First-principles data

[PBE0@PBE] Al2 As2 Cs2 O7 [C2]: theoretical largest spacing between adjacent energy levels near the Fermi level = 5.583 eV, theoretical E_LUMO − E_HOMO = 5.583 eV
[PET-OMat-S (machine-learned potential)] Mo2 N5 Ta1 W2 [P6̄m2]: compression modulus = 348 GPa